Simulation summary

Li2MgSiS4 [Pmn21]; PBE0; computed minimum direct band gap: 5.22 eV; crystal density: 2.01 g/cm3; energy relative to competing phases: -5 meV atom⁻¹
ScGa7N8 [Cm]; derived from r²SCAN and from the RPA on formation and cohesion (on r²SCAN's orbitals); absolute difference between the RPA and DFT formation energies: 0.033 eV atom⁻¹